We ran DD-PBE0 on HSE06 geometries on Se replacing O in α-quartz silicon(IV) oxide (charge +1, spin 1/2, about C1 symmetry, nucleus: O with 2 Si at 1.60 to 1.63 Å, 2.96 Å from the atom with the most spin) and found that its a_iso(¹⁷O) is -6.11 MHz, its anisotropic ¹⁷O hyperfine coupling constant b (A∥ = a + 2b) is -3.40 MHz, its ¹⁷O quadrupolar coupling constant CQ is -5.18 MHz and its integrated spin magnetization in the atom's Voronoi volume is 0.020 electrons.
When Ru replacing Hf in monoclinic hafnium dioxide [P2₁/c, No. 14] (charge +1, spin 3/2, about C1 symmetry, nucleus: O with 1 Ru at 1.92 Å and 2 Hf at 2.21 to 2.23 Å, 1.92 Å from the atom with the most spin) is calculated with HSE06, the a_iso(¹⁷O) is -5.23 MHz, the anisotropic ¹⁷O hyperfine coupling constant b (A∥ = a + 2b) is -6.74 MHz, the ¹⁷O quadrupolar coupling constant CQ is -5.25 MHz, the η is 0.15, the integrated spin magnetization in the atom's Voronoi volume is 0.200 electrons and the s-orbital spin population in the atom's PAW sphere is 0.003 electrons.